Computed values

With vdW-DF-cx, we obtain for a sheet of In3GaTe3Se (remark: doubtful) an ionization potential (IP) of 5.49 eV.
With AM05, we obtain for the (001) Mg2SiO4 surface (Fddd, No. 70) (13.5 Å thin film) an ionization potential (IP) of 6.72 eV.
With HISS, we obtain for the (001) scheelite-type ScVO4 surface (7.9 Å thin film) an ionization potential (IP) of 9.60 eV.
With DFT-PBEsol, we obtain for the (110) SnGe5 surface (Cmc21, No. 36) (12.3 Å thick hydrogen-passivated film) an ionization potential (IP) of 4.36 eV.